Simulation summary

We ran GGA-PBEsol on polar orthorhombic Hf0.5Zr0.5O2 (space group 29) with cation-site La at 12.5% and compensating O vacancies on 3.12% of the O sublattice ((001) film at 0% biaxial strain, one quasi-random Hf14Zr14La4O62 cell) (remark: not checked against measurements) and found that its mean static permittivity (at fixed strain) is 28.3, its static permittivity normal to the film (at fixed strain) is 32.8, its mean optical permittivity is 5.22, its static permittivity along the long axis a (at fixed strain) is 24.2, its static permittivity along b (at fixed strain) is 27.8 and its static permittivity along the polar axis c (at fixed strain) is 32.8.

When monoclinic P21/c Hf0.5Zr0.5O2 co-doped with Gd (12.5%) and Ta (12.5%) on the cation sublattice (stress-free, one quasi-random Hf12Zr12Gd4Ta4O64 cell) is calculated with r²SCAN+rVV10, the mean static permittivity (at fixed strain) is 19.7, the lowest principal static permittivity (at fixed strain) is 15.8, the middle principal static permittivity (at fixed strain) is 20.8 and the highest principal static permittivity (at fixed strain) is 22.6.

We ran GGA-PBEsol on polar orthorhombic ZrO2 (space group 29) with cation-site In at 12.5% and compensating O vacancies on 3.12% of the O sublattice (stress-free, one quasi-random Zr28In4O62 cell) and found that its mean static permittivity (at fixed strain) is 26.5, its static permittivity along the long axis a (at fixed strain) is 22.4, its static permittivity along b (at fixed strain) is 26.6 and its static permittivity along the polar axis c (at fixed strain) is 30.6.

We ran GGA-PBEsol on monoclinic P21/c HfO2 co-doped with La (9.38%) and P (9.38%) on the cation sublattice (stress-free, one quasi-random Hf26La3P3O64 cell) and found that its mean static permittivity (at fixed strain) is 20.0, its lowest principal static permittivity (at fixed strain) is 17.3, its middle principal static permittivity (at fixed strain) is 20.0 and its highest principal static permittivity (at fixed strain) is 22.8.

We ran GGA-PBEsol on 3.12 cat.% Ca-doped tetragonal ZrO2 (P42/nmc) with 1.56% compensating plus 1.56% uncompensated vacancies on the O sites (stress-free, one quasi-random Zr31CaO62 cell) (remark: the same calculation in r2SCAN+rVV10 missed its lab check) and found that its mean static permittivity (at fixed strain) is 50.3, its lowest principal static permittivity (at fixed strain) is 21.8, its middle principal static permittivity (at fixed strain) is 61.0 and its highest principal static permittivity (at fixed strain) is 67.9.

When Bi-doped m-ZrO2 (P21/c), 6.25 cat% Bi, with 1.56% compensating O vacancies (stress-free, one quasi-random Zr30Bi2O63 cell) is calculated with r²SCAN, the mean static permittivity (at fixed strain) is 21.1, the lowest principal static permittivity (at fixed strain) is 17.6, the middle principal static permittivity (at fixed strain) is 22.3 and the highest principal static permittivity (at fixed strain) is 23.4.

We ran GGA-PBEsol on charge-compensated Al/Sc co-doped polar orthorhombic Hf0.5Zr0.5O2 (Pca2_1) with Al on 3.12% and Sc on 3.12% of cation sites and vacancies on 1.56% of O sites (stress-free, one quasi-random Hf15Zr15AlScO63 cell) and found that its mean static permittivity (at fixed strain) is 24.4, its static permittivity along the long axis a (at fixed strain) is 20.6, its static permittivity along b (at fixed strain) is 26.3 and its static permittivity along the polar axis c (at fixed strain) is 26.4.

When tetragonal (P42/nmc) ZrO2 co-doped with 3.12 at.% Sc and 3.12 at.% Nb (cation basis) (stress-free, one quasi-random Zr30ScNbO64 cell) is calculated with GGA-PBEsol (remark: the same calculation in r2SCAN+rVV10 missed its lab check), the mean static permittivity (at fixed strain) is 54.0, the lowest principal static permittivity (at fixed strain) is 20.0, the middle principal static permittivity (at fixed strain) is 70.4 and the highest principal static permittivity (at fixed strain) is 71.6.

When Co-doped, O-deficient tetragonal HfO2 (P42/nmc) with Co on 3.12% of cation sites and compensating vacancies on 1.56% of O sites (stress-free, one quasi-random Hf31CoO63 cell) is calculated with r²SCAN+rVV10 (remark: this method missed its lab check; the cell is held, and may deform if free; linear only in small fields; functionals disagree widely), the mean static permittivity (at fixed strain) is 77.9, the lowest principal static permittivity (at fixed strain) is 18.7, the middle principal static permittivity (at fixed strain) is 84.1 and the highest principal static permittivity (at fixed strain) is 130.8.

When polar orthorhombic ZrO2 (space group 29) with cation-site Gd at 6.25% and compensating O vacancies on 1.56% of the O sublattice ((001) film at +1% biaxial strain, one quasi-random Zr30Gd2O63 cell) is calculated with r²SCAN (remark: not checked against measurements), the mean static permittivity (at fixed strain) is 28.1, the static permittivity normal to the film (at fixed strain) is 31.8, the mean optical permittivity is 4.95, the static permittivity along the long axis a (at fixed strain) is 22.3, the static permittivity along b (at fixed strain) is 30.0 and the static permittivity along the polar axis c (at fixed strain) is 31.8.

When P21/c-phase ZrO2 doped with silicon (6.25% of cations) and containing uncompensated oxygen vacancies (3.12% of oxygen sites) (stress-free, one quasi-random Zr30Si2O62 cell) is calculated with r²SCAN+rVV10 (remark: not checked against measurements), the mean static permittivity (at fixed strain) is 20.0, the mean optical permittivity is 5.20, the lowest principal static permittivity (at fixed strain) is 16.3, the middle principal static permittivity (at fixed strain) is 19.7 and the highest principal static permittivity (at fixed strain) is 24.0.

We ran GGA-PBEsol on Y-doped m-Hf0.5Zr0.5O2 (P21/c), 6.25 cat% Y, with 1.56% compensating O vacancies (clamped to the polar phase's (001) plane at -3% biaxial strain, in its own lowest orientation, one quasi-random Hf15Zr15Y2O63 cell) (remark: not checked against measurements) and found that its mean static permittivity (at fixed strain) is 17.9, its static permittivity normal to the film (at fixed strain, with its long axis along the film's normal and its twofold axis in the film's plane) is 15.7, its mean optical permittivity is 5.08, its lowest principal static permittivity (at fixed strain) is 15.5, its middle principal static permittivity (at fixed strain) is 18.6 and its highest principal static permittivity (at fixed strain) is 19.7.

When polar orthorhombic ZrO2 (space group Pca2_1) with 6.25% of the cations replaced by La and 6.25% by Ta ((001) film at -2% biaxial strain, one quasi-random Zr28La2Ta2O64 cell) is calculated with r²SCAN+rVV10 (remark: not checked against measurements), the mean static permittivity (at fixed strain) is 25.5, the static permittivity normal to the film (at fixed strain) is 28.8, the mean optical permittivity is 5.09, the static permittivity along the long axis a (at fixed strain) is 21.3, the static permittivity along b (at fixed strain) is 26.4 and the static permittivity along the polar axis c (at fixed strain) is 28.8.

We ran LDA on a (100)-oriented TiO2/SiO2 superlattice in the rutile structure (3 and 3 cation planes in turn, stress-free, space group P2/m, the ideal rutile cell's axes, single domain at 0 K and fixed strain) (remark: the same calculation in r2SCAN+rVV10 missed its lab check; undoped rutile TiO2 comes out much too soft) and found that its mean static permittivity is 43.7, its static permittivity normal to the layers is 22.1, its static permittivity along a is 22.1, its static permittivity along b is 29.5 and its static permittivity along c is 79.3.

We ran GGA-PBEsol on rutile-type TiO2 ((111) film at +1% biaxial strain, space group C2, the ideal rutile cell's axes a ≤ b, single domain at 0 K and fixed strain) (remark: the same calculation in r2SCAN+rVV10 missed its lab check; undoped rutile TiO2 comes out much too soft) and found that its mean static permittivity is 410, its static permittivity normal to the film is 393, its static permittivity along a is 225, its static permittivity along b is 225 and its static permittivity along c is 780.

We ran HSE on Te-doped tetragonal HfO2 (P42/nmc) with 12.5% of the cation sites substituted (stress-free, one quasi-random Hf28Te4O64 cell) (remark: the same calculation in r2SCAN+rVV10 missed its lab check; the tetragonal cell is distorted, and is tetragonal only on average) and found that its mean static permittivity (at fixed strain) is 34.3, its lowest principal static permittivity (at fixed strain) is 21.4, its middle principal static permittivity (at fixed strain) is 33.8 and its highest principal static permittivity (at fixed strain) is 47.7.

When monoclinic (P21/c) ZrO2 with Ca on 6.25% of the cation sites and W on 6.25% of the cation sites (stress-free, one quasi-random Zr28Ca2W2O64 cell) is calculated with HSE, the mean static permittivity (at fixed strain) is 20.8, the lowest principal static permittivity (at fixed strain) is 17.0, the middle principal static permittivity (at fixed strain) is 21.9 and the highest principal static permittivity (at fixed strain) is 23.5.

We ran GGA-PBEsol on Sc-substituted SrHfO3 perovskite (2 Sc replacing Hf, 1 O vacancy, 8-f.u. cell) (lowest arrangement found, stress-free, space group Pm, pseudocubic axes a ≤ b ≤ c, single domain at 0 K and fixed strain) (remark: the same calculation in r2SCAN+rVV10 missed its lab check) and found that its mean static permittivity is 27.1, its static permittivity along a is 29.1, its static permittivity along b is 26.3 and its static permittivity along c is 26.0.

We ran LDA on polar orthorhombic HfO2 (space group Pca2_1) with 12.5% of the cations replaced by Ga and 12.5% by Ta (stress-free, one quasi-random Hf24Ga4Ta4O64 cell) and found that its mean static permittivity (at fixed strain) is 23.1, its static permittivity along the long axis a (at fixed strain) is 19.6, its static permittivity along b (at fixed strain) is 25.8 and its static permittivity along the polar axis c (at fixed strain) is 24.0.

We ran r²SCAN+rVV10 on B-doped m-Hf0.5Zr0.5O2 (P21/c), 12.5 cat% B, with 3.12% compensating O vacancies (stress-free, one quasi-random Hf14Zr14B4O62 cell) and found that its mean static permittivity (at fixed strain) is 16.3, its lowest principal static permittivity (at fixed strain) is 14.3, its middle principal static permittivity (at fixed strain) is 16.8 and its highest principal static permittivity (at fixed strain) is 18.0.

When (Sc, Ta) co-doped SrTiO3 perovskite (1 Sc and 1 Ta on Ti sites per 8 f.u.) (lowest arrangement found, stress-free, space group Cm, pseudocubic axes a ≤ b ≤ c, single domain at 0 K and fixed strain) is calculated with LDA (remark: the same calculation in r2SCAN+rVV10 missed its lab check; a very soft mode makes the permittivity uncertain along one axis; functionals give different space groups; the cell is polar, so this may be a frozen ferroelectric's response; omits the quantum motion that keeps real SrTiO3 non-polar), the mean static permittivity is 451, the static permittivity along a is 101, the static permittivity along b is 630 and the static permittivity along c is 630.

We ran r²SCAN on Ga-doped m-Hf0.5Zr0.5O2 (P21/c), 6.25 cat% Ga, with 1.56% compensating O vacancies (clamped to the polar phase's (001) plane at -3% biaxial strain, in its own lowest orientation, one quasi-random Hf15Zr15Ga2O63 cell) (remark: not checked against measurements) and found that its mean static permittivity (at fixed strain) is 17.9, its static permittivity normal to the film (at fixed strain, with its long axis along the film's normal and its twofold axis in the film's plane) is 15.6, its mean optical permittivity is 4.68, its lowest principal static permittivity (at fixed strain) is 15.1, its middle principal static permittivity (at fixed strain) is 18.8 and its highest principal static permittivity (at fixed strain) is 19.9.

We ran r²SCAN on Pca2_1 Hf0.5Zr0.5O2:Sc with 6.25% Sc on the cation sublattice and 1.56% compensating plus 3.12% uncompensated V_O on the O sublattice (stress-free, one quasi-random Hf15Zr15Sc2O61 cell) (remark: not checked against measurements) and found that its mean static permittivity (at fixed strain) is 23.7, its mean optical permittivity is 5.22, its static permittivity along the long axis a (at fixed strain) is 20.5, its static permittivity along b (at fixed strain) is 24.9 and its static permittivity along the polar axis c (at fixed strain) is 25.8.

When Ca-doped, O-deficient tetragonal ZrO2 (P42/nmc) with Ca on 6.25% of cation sites and compensating vacancies on 3.12% of O sites (clamped to the polar phase's (111) plane at +2% biaxial strain, in its own lowest orientation, one quasi-random Zr30Ca2O62 cell) is calculated with r²SCAN (remark: the same calculation in r2SCAN+rVV10 missed its lab check; the tetragonal cell is distorted, and is tetragonal only on average), the mean static permittivity (at fixed strain) is 33.9, the static permittivity normal to the film (at fixed strain, with its fourfold axis at about 55° to the film's normal) is 27.1, the lowest principal static permittivity (at fixed strain) is 24.5, the middle principal static permittivity (at fixed strain) is 29.1 and the highest principal static permittivity (at fixed strain) is 48.1.

We ran LDA on Ca-doped, O-deficient tetragonal Hf0.5Zr0.5O2 (P42/nmc) with Ca on 3.12% of cation sites and compensating vacancies on 1.56% of O sites (clamped to the polar phase's (111) plane at -1% biaxial strain, in its own lowest orientation, one quasi-random Zr16Hf15CaO63 cell) (remark: the same calculation in r2SCAN+rVV10 missed its lab check; the tetragonal cell is distorted, and is tetragonal only on average) and found that its mean static permittivity (at fixed strain) is 30.0, its static permittivity normal to the film (at fixed strain, with its fourfold axis at about 55° to the film's normal) is 29.6, its lowest principal static permittivity (at fixed strain) is 22.3, its middle principal static permittivity (at fixed strain) is 30.9 and its highest principal static permittivity (at fixed strain) is 36.8.

When polar orthorhombic (Pca21) HfO2 with Mg on 3.12% of the cation sites and compensating vacancies on 1.56% of the O sites ((001) film at +2% biaxial strain, one quasi-random Hf31MgO63 cell) is calculated with r²SCAN (remark: not checked against measurements), the mean static permittivity (at fixed strain) is 24.0, the static permittivity normal to the film (at fixed strain) is 24.8, the mean optical permittivity is 4.61, the static permittivity along the long axis a (at fixed strain) is 20.0, the static permittivity along b (at fixed strain) is 27.2 and the static permittivity along the polar axis c (at fixed strain) is 24.8.

We ran r²SCAN on Gd-doped m-HfO2 (P21/c), 12.5 cat% Gd, with 3.12% compensating O vacancies (stress-free, one quasi-random Hf28Gd4O62 cell) and found that its mean static permittivity (at fixed strain) is 17.8, its lowest principal static permittivity (at fixed strain) is 15.3, its middle principal static permittivity (at fixed strain) is 18.2 and its highest principal static permittivity (at fixed strain) is 19.8.

We ran r²SCAN+rVV10 with PBEsol's Born charges and ε∞ on rutile-structured TiO2 with Ti-site co-substitution of 1 Be and 2 Ta per 8-f.u. supercell (lowest arrangement found, stress-free, space group Cm, the ideal rutile cell's axes a ≤ b, single domain at 0 K and fixed strain) (remark: this method missed its lab check; the rutile cell is partly reconstructed; the cell is polar, so this may be a frozen ferroelectric's response; undoped rutile TiO2 comes out much too soft) and found that its mean static permittivity is 70.1, its static permittivity along a is 56.9, its static permittivity along b is 98.8 and its static permittivity along c is 54.5.

When Ba-doped, O-deficient tetragonal Hf0.75Zr0.25O2 (P42/nmc) with Ba on 3.12% of cation sites and compensating vacancies on 1.56% of O sites (stress-free, one quasi-random Hf23Zr8BaO63 cell) is calculated with GGA-PBEsol (remark: the same calculation in r2SCAN+rVV10 missed its lab check; the tetragonal cell is distorted, and is tetragonal only on average), the mean static permittivity (at fixed strain) is 37.8, the lowest principal static permittivity (at fixed strain) is 30.3, the middle principal static permittivity (at fixed strain) is 33.4 and the highest principal static permittivity (at fixed strain) is 49.8.

When polar orthorhombic HfO2 (space group Pca2_1) with 3.12% of the cations replaced by La and 3.12% by Nb (stress-free, one quasi-random Hf30LaNbO64 cell) is calculated with LDA, the mean static permittivity (at fixed strain) is 22.2, the static permittivity along the long axis a (at fixed strain) is 19.9, the static permittivity along b (at fixed strain) is 24.6 and the static permittivity along the polar axis c (at fixed strain) is 22.0.

When polar orthorhombic (Pca21) Hf0.5Zr0.5O2 with Ti on 6.25% of the cation sites ((111) film at +1% biaxial strain, one quasi-random Hf15Zr15Ti2O64 cell) is calculated with LDA (remark: not checked against measurements), the mean static permittivity (at fixed strain) is 26.1, the static permittivity normal to the film (at fixed strain) is 24.8, the mean optical permittivity is 5.47, the static permittivity along the long axis a (at fixed strain) is 22.5, the static permittivity along b (at fixed strain) is 29.1 and the static permittivity along the polar axis c (at fixed strain) is 26.8.

When polar orthorhombic Hf0.5Zr0.5O2 (space group 29) with cation-site Ca at 6.25% and compensating O vacancies on 3.12% of the O sublattice (stress-free, one quasi-random Hf15Zr15Ca2O62 cell) is calculated with GGA-PBEsol, the mean static permittivity (at fixed strain) is 24.1, the static permittivity along the long axis a (at fixed strain) is 21.1, the static permittivity along b (at fixed strain) is 25.0 and the static permittivity along the polar axis c (at fixed strain) is 26.1.